Q: What does r2SCAN+rVV10 give for the reaction N-H* + Cu(dmap)2 → N-Cu(dmap)* + Hdmap (first ligand exchange; dmap = 1-dimethylamino-2-propoxo) on β-Si3N4(0001) with 6.0 NH2 and 6.0 NH per nm² (1.50 nm² cell) (remark: this method missed its lab check on barriers)?
A: The E_a from the adsorbed state is 0.96 eV, the transition-state energy relative to the separated reactants is 0.03 eV, the E_a,rev (from adsorbed products) is 0.05 eV and the overall kinetic barrier for reaction and desorption (largest cumulative climb between any state and a later one) is 1.48 eV.

Q: What does HSE06 on r2SCAN geometries give for an O atom (of a hydroxyl; neighbours In at 2.10 Å (which has 6 O), In at 2.20 Å (5 O), In at 2.32 Å (6 O); H at 0.973 Å; 0.97 Å from the defect) at interstitial H (charge +1; as a hydroxyl; nearest metals Zn at 2.3 Å, In at 2.5 Å, In at 2.5 Å, In at 2.7 Å and In at 2.8 Å) in amorphous In-Zn oxide (In:Zn = 1:3) (remark: such values missed their lab check; a learned potential made the glass)?
A: The NQCC C_Q for ¹⁷O is -5.89 MHz and the η_Q is 0.46.

Q: What does r2SCAN+rVV10 give for antipolar orthorhombic (Pbca) HfO2 where Ca occupies 3.12% of the cation sites and the O sublattice has 1.56% compensating and 3.12% uncompensated vacancies (stress-free, one quasi-random Hf31CaO61 cell)?
A: The average effective coordination number of Ca is 6.0, the average bond distance of Ca to its bonded neighbors is 2.296 Å, the average effective coordination number of Hf is 6.5, the average bond distance of Hf to its bonded neighbors is 2.127 Å, the average effective coordination number of O is 3.4 and the average bond distance of O to its bonded neighbors is 2.129 Å.

Task: estimate the r2SCAN on HSE06 geometries result for a gallium-on-arsenic antisite adjacent to arsenic-site silicon in zincblende AsGa (F-43m) (charge 0, spin 1/2, about C1 symmetry, nucleus: As with 4 Ga at 2.45 to 2.47 Å, 4.04 Å from the atom with the most spin) (remark: sensitive to the k-mesh).
Answer: C_Q(⁷⁵As) 14.5 MHz and Voronoi spin population of the atom 0.058 electrons

Task: estimate the LAK on r2SCAN geometries result for an In atom (bonded to 6 O; 3.64 Å from the defect) at an O vacancy holding one H (charge -1; as H on metal; the missing O was bonded to 1 Ga and 2 Zn; nearest metals Zn at 1.6 Å, Ga at 1.6 Å, Zn at 2.6 Å, Zn at 2.7 Å and Zn at 3.4 Å) in a-InGaZnO (In:Ga:Zn = 2:1:1) (remark: such values missed their lab check, which had only other elements; a learned potential made the glass; it may ionize in a larger cell; metals trap two of the electrons, and in HSE06 such forms are almost never as stable as charge +1).
Answer: ¹¹⁵In nuclear quadrupole coupling constant (C_Q) -115 MHz

Task: estimate the r2SCAN molecular dynamics result for the recoil ejection of O from the surface of initially bare Cu(111), then modified (added O: 6.1 per nm²) (kick along the outward normal to the O atom, which has 3 O-Cu bonds to the surface and is outermost, 0.66 nm² cell at 0 K, one trajectory after a recoil of 4.79 eV).
Answer: restoring force on O at 7.44 fs 4.14 eV/Å, restoring force on O at 17.3 fs 2.18 eV/Å, restoring force on O at 31.3 fs 1.22 eV/Å, restoring force on O at 49.21 fs 0.55 eV/Å and restoring force on O at 76.21 fs 0.20 eV/Å

Q: What does r2SCAN+rVV10//rev-vdW-DF2 give for the reaction SiH3N(CH3)2* → N(CH3)2* + SiH3* on Ni-terminated δ-Ni2Si(100) (axes b < a < c) precovered with 5.7 Cl per nm² (1.05 nm² cell) (remark: the same calculation in rev-vdW-DF2 missed its lab check on clean surfaces' barriers; the layer rearranges into a higher form than its reference, and a lower one may exist)?
A: The transition-state level on the energy profile, with the gas-phase reactant as zero is -1.33 eV and the transition-state destabilization relative to the clean surface, both energies referenced to the gas (positive = less stable) is 0.29 eV.

Task: estimate the LAK on r2SCAN geometries result for a Zn atom (bonded to 4 O; 3.64 Å from the defect) at an O vacancy with one H 3.4 Å away (charge -1; as H on metal; the missing O was bonded to 1 In, 1 Ga and 2 Zn; the metals nearest to the vacant site are In at 1.4 Å, In at 2.1 Å, In at 2.1 Å, Zn at 3.0 Å and Ga at 3.4 Å) in a-InGaZnO (In:Ga:Zn = 4:2:3) (remark: such values missed their lab check; a learned potential made the glass; metals trap two of the electrons, and in HSE06 such forms are almost never as stable as charge +1; the sign means little, as η is near 1).
Answer: QCC C_Q for Zn-67 23.7 MHz

Task: estimate the harmonic transition-state theory on rev-vdW-DF2 result for the surface step CH2CCH* → CH2C* + CH* on molybdenum/silicon-terminated tetragonal MoSi2(110) (remark: this method missed its lab check on barriers).
Answer: log₁₀ of the forward rate constant k_f (s⁻¹) at 200 °C 0.0, log₁₀ of the forward rate constant k_f (s⁻¹) at 300 °C 2.5, log₁₀ of the forward rate constant k_f (s⁻¹) at 400 °C 4.3 and log10(k_rev/s⁻¹) at 300 °C, per site at unit coverages -5.6

Q: What does ωB97M-V/SMD//B3LYP-D4 give for the second transition state in the aqueous cleavage of the Si-Si bond of SiH(OSiH3)(SiH3)-SiH3 (a cluster model of silicon's native oxide) by OH⁻ with N(CH3)4⁺ (3 further explicit waters, etchant at 1 mol/L, its parts already together, associative path; at this point: Si-Si breaks)?
A: The bond order (Wiberg) of the Si–Si linkage to the departing fragment is 0.12, the IAO charge on the central Si atom is 1.16 e and the IAO partial charge of the leaving silicon atom is -0.29 e.

Q: What does HSE06 on r2SCAN geometries give for an O atom (bonded to 1 In, 2 Ga and 1 Zn; 3.54 Å from the defect) at interstitial H (charge -1; as H on metal; nearest metals Zn at 1.6 Å, Zn at 1.8 Å, Ga at 2.5 Å, Zn at 3.1 Å and In at 3.2 Å) in amorphous In-Ga-Zn oxide (In:Ga:Zn = 1:3:6) (remark: such values missed their lab check; a learned potential made the glass; usually not the lowest form at this charge)?
A: The NQCC C_Q for ¹⁷O is -1.51 MHz.

Task: estimate the HSE06 on r2SCAN geometries result for a Zn atom (bonded to 4 O; 3.63 Å from the defect) at interstitial H (charge -1; as H on metal; nearest metals Zn at 1.7 Å, Zn at 1.7 Å, Zn at 2.5 Å, Zn at 2.7 Å and In at 3.0 Å) in a-InGaZnO (In:Ga:Zn = 2:1:3) (remark: such values missed their lab check; a learned potential made the glass; usually not the lowest form at this charge; includes a lasting rearrangement of the glass).
Answer: QCC C_Q for Zn-67 -13.1 MHz

Task: estimate the harmonic transition-state theory on optB88-vdW//rev-vdW-DF2 result for the reaction HCOOH* → HCO* + OH* on Rh(100) (remark: the same calculation in rev-vdW-DF2 missed its lab check on barriers).
Answer: log₁₀ of the forward rate constant k_f (s⁻¹) at 200 °C 8.6, log₁₀ of the forward rate constant k_f (s⁻¹) at 300 °C 9.1, log₁₀ of the forward rate constant k_f (s⁻¹) at 400 °C 9.4, log10(k_rev/s⁻¹) at 300 °C, per site at unit coverages 3.9 and log10 of the reaction probability per gas-surface collision at 300 °C -0.4

Task: estimate the DD-PBE0 on HSE06 geometries result for lanthanum-site aluminum adjacent to an oxygen vacancy in hexagonal La2O3 (P-3m1) (charge +1, spin 1/2, on the O site with 6 La at a mean 2.73 Å, about Cs symmetry, nucleus: La with 7 O at 2.38 to 2.70 Å, 6.15 Å from the atom with the most spin) (remark: the isotropic part lacks core polarization).
Answer: isotropic HFCC for lanthanum-139 14.9 MHz and b(¹³⁹La) (A∥ = a_iso + 2b) 0.26 MHz

Task: estimate the transition-state theory with Eckart tunneling on CCSD(T)//ωB97X-D3(BJ) result for the gas-phase reaction AlH(CH3)2 + HBr → AlH(CH3)Br + CH4 (remark: the same calculation in ωB97M-V missed its lab check on rates; its basis overbinds saddles with such heavy atoms, so the barrier is probably too low).
Answer: log10(k_∞/cm³ molecule⁻¹ s⁻¹) at 100 °C -14.0, log10(k_∞/cm³ molecule⁻¹ s⁻¹) at 200 °C -13.8, log10(k_∞/cm³ molecule⁻¹ s⁻¹) at 300 °C -13.6 and log10(k_∞/cm³ molecule⁻¹ s⁻¹) at 400 °C -13.4

Q: What does r2SCAN with half a core hole give for an O atom (of a hydroxyl; neighbours Ga at 1.88 Å (which has 4 O), In at 2.21 Å (6 O); H at 1.000 Å; 1.0 Å from the defect) at interstitial H (charge +1; as a hydroxyl; nearest metals Ga at 2.3 Å, In at 2.6 Å, Ga at 2.8 Å, Ga at 2.8 Å and Ga at 2.9 Å) in a-InGaZnO (In:Ga:Zn = 1:2:1) (1 eV broadening, energy scale calibrated to ZnO's measured peak) (remark: such values missed their lab check; a learned potential made the glass)?
A: The oxygen K-edge photoabsorption onset (defined by σ reaching 0.25 Mb) is 533.74 eV, the center of gravity of the O K-edge absorption from 528 to 548 eV is 540.13 eV, the oxygen K-edge absorption peak energy (1st of 3 peaks) is 535.7 eV, the position of the 2nd of 3 oxygen K-edge absorption peaks is 538.0 eV and the E_peak (O K-edge absorption, peak 3 of 3) is 540.6 eV.

Q: What does rev-vdW-DF2//r2SCAN+rVV10 give for the reaction H2O(g) → O(surface) + H2(g) on Ge(111), with one H on each top Ge atom, after adsorbing 0.8 O per nm² (1.25 nm² cell) (remark: r2SCAN+rVV10 missed its lab check on metals)?
A: The average reaction energy from zero to this coverage is -0.06 eV.

Q: What does DFT (PBEsol) give for zinc blende AlN with Mg on 6.25% of the cation sites and Mo on 2.08% of the cation sites (stress-free, one quasi-random Al44Mg3MoN48 cell) (remark: the same calculation in HSE06 missed its lab check)?
A: The computed band gap E_g (counting any defect levels) is 1.50 eV.

Task: estimate the ωB97M-V//ωB97X-D3(BJ) result for the product complex of the gas-phase ligand exchange Ru(acac)2(CO)2 + AlCl3 → Ru(acac)Cl(CO)2 + Al(acac)Cl2 (singlet; acac: acetylacetonate) (remark: not checked against measurements).
Answer: enthalpy relative to the separated reactants at 298 K -205.4 kJ mol⁻¹

Task: estimate the hybrid DFT (HSE06) result for zinc-site tantalum in cubic ordered ZnSe0.25S0.75 (P-43m) (an ordered alloy, with the pure elements as reservoirs) (remark: a hybrid suits this metal reservoir poorly; not checked against measurements).
Answer: formation energy at the VBM for charge state -1 6.28 eV

Q: What does r2SCAN ΔSCF on r2SCAN+rVV10 geometries give for a surface O atom (bonded to 2 Ti, and to Si of the adsorbate; 1.1 Å below the adsorbate-free surface's top heavy atom) beside intact adsorbed trisilylamine on hydroxylated anatase TiO2(001), with 4.7 terminal OH per nm² (coverage 0.78 per nm²) (remark: its lab check passed, but had no case like this; the real surface's full reconstruction is left out)?
A: The O 1s binding energy (referenced to the vacuum level of the adsorbate-free surface, calibrated to one measured line) is 536.52 eV, the O 1s binding energy shift relative to the substrate peak is 0.87 eV, the initial-state part of BE(O 1s) − BE(substrate O 1s) is 0.15 eV and the final-state relaxation term in BE(O 1s) − BE(substrate O 1s) is 0.72 eV.

Task: estimate the HISS result for a •N≡Ga3 dangling bond with an added H, near the interface of HfO2 on GaN(0001) (1.2 Å into the GaN from interface 2, the N face, (000-1), of GaN against HfO2) (remark: one site in one model; shallow levels aren't counted; a lower structure may be missing).
Answer: sole stable charge state within the GaN band gap 0.00 e

Task: estimate the HSE06 on r2SCAN geometries result for an extra Ge atom in porous organosilicate glass (SiCOH) with two methyl groups to three Si (charge 0, mean over cells' lowest sites) (remark: not checked against measurements; the glass is a bond-switching model).
Answer: solution energy relative to an isolated Ge atom -1.90 eV

Q: What does hybrid DFT (HSE06) give for aluminum-site boron adjacent to the hydrogen interstitial in w-AlN (net spin 1 μB at charge 0 and 0 μB at charge -1, in a metastable form at charge -1) (remark: one charge is never the lowest (negative U))?
A: The total mass-weighted distortion ΔQ (0/-1) is 1.52 amu^½ Å and the largest atomic displacement between the 0 and -1 charge states is 0.16 Å.

Task: estimate the DFT (LDA) result for ZrO2:(Al,H) in the polar Pca2₁ phase, 3.12% cation-site Al and 1.56% anion-site H (stress-free, one quasi-random Zr31AlO63H cell) (remark: not checked against measurements).
Answer: unit-cell dimension a 5.209 Å, b-axis length 5.003 Å and unit-cell edge c 5.013 Å

Task: estimate the r2SCAN ΔSCF on HSE06 geometries result for an O atom (bonded to 1 Si at 1.60 Å and 1 P at 1.60 Å with an angle of 148°; bonded to the added P; 3.0 Å into the amorphous SiO2 from the interface) at a Si dangling bond (backed by three O) with P in place of the Si (charge 0; 4.3 Å into the amorphous SiO2 from the interface) in a stack of SiO2 on Si0.75Ge0.25(110) strained to Si (remark: atoms' shifts narrowly missed their lab check; one small model of the interface).
Answer: O 1s core-level shift (CLS) referenced to the same atom in the defect-free cell 0.01 eV

Q: What does HISS give for interstitial H in a non-crystalline In-Ga-Zn mixed oxide (In:Ga:Zn = 1:1:2 by moles of metal) (Fermi level at the conduction band minimum, against ½H2) (remark: a learned potential made the glass; the activation energy is too high, to judge by measurements)?
A: The sample-to-sample standard deviation of the sum of the lowest formation energy and the long-range migration barrier, charge state +1 is 0.10 eV.

Q: What does CCSD(T)//ωB97X-D3(BJ) give for gaseous RhCp(PH3) (name: (cyclopentadienyl)(phosphine)rhodium) (remark: not checked against measurements; a ground state's spin is unsure)?
A: The vertical IE is 6.40 eV, the IP_ad is 6.11 eV, the vertical first electron affinity is 0.76 eV and the adiabatic electron affinity (EA_a) is 1.06 eV.

Q: What does HISS give for hydrogen interstitial (H_i) in amorphous In-Ti oxide with In:Ti = 5:1 (155-atom sample no. 3) (remark: a learned potential made the glass; not checked against measurements)?
A: The depth of the (+1/-1) level below the conduction band edge with each charge state at its most stable site and only the hydride counted at -1 is -0.60 eV and the trap depth below E_C of the (+1/-1) level, with the energetically preferred site taken for each charge is -0.24 eV.

Task: estimate the ωB97M-V//ωB97X-D3(BJ) result for gaseous Cu(hfac)2⁻ (anion of: bis(hexafluoroacetylacetonato)copper).
Answer: ground-state 2S + 1 value 1

Q: What does HSE06 on r2SCAN geometries give for an O atom (neighbours In at 2.14 Å (which has 5 O), In at 2.17 Å (6 O), In at 2.19 Å (5 O), In at 2.25 Å (5 O); 2.91 Å from the defect) at an O vacancy (charge +2; the missing O was bonded to 2 In and 2 Zn; nearest metals Zn at 2.0 Å, In at 2.2 Å, Zn at 2.3 Å, In at 2.4 Å and In at 3.6 Å) in amorphous In-Zn-O with In:Zn = 2:1 (remark: such values missed their lab check; a learned potential made the glass; includes a lasting rearrangement of the glass; the sign means little, as η is near 1)?
A: The NQCC C_Q for ¹⁷O is 2.76 MHz and the η_Q is 0.94.

Task: estimate the r2SCAN-D4/SMD//B3LYP-D4 result for OH⁻-induced splitting of Ti(OH)3-OTi(OH)3 (TiO2 model cluster) at its Ti–O bond under aqueous conditions (2 further explicit waters, etchant at 1 mol/L, hydrolysis) (remark: this method missed its lab check; the change with temperature is unreliable; the metal has fewer neighbors than in many solids, so may react far more easily than its film; the metal may hold too few waters; ωB97M-V's barriers on metals are below measured ones; forms with a further bridge, which can be much lower, were left out).
Answer: log10 of the Eyring rate constant per bond (s⁻¹) at 80 °C and 1 M etchant 6.3